Computed values

compound; symmetry; method; elastic constant C44 [GPa]
Sr2PbNbO6; P4/mmm, #123; MACE-MPA-0 (machine-learned potential); 37.65